Simulation summary

r2SCAN+rVV10 gives V3Se4 in C2/m a magnetic moment of 0.00 μB per atom.